| formula | space group | functional | result |
|---|---|---|---|
| CaGeN2 | No. 166 | HSE06 | calculated band-gap energy 3.08 eV |
| P3O4F5 | No. 1 | r2SCAN+D4 | net spin moment 0.00 Bohr magnetons per atom |
| LaNiAs | No. 198 | r2SCAN | net spin moment 0.00 Bohr magnetons per atom |
| HfNi5 | No. 191 | PBE | net spin moment 0.19 Bohr magnetons per atom |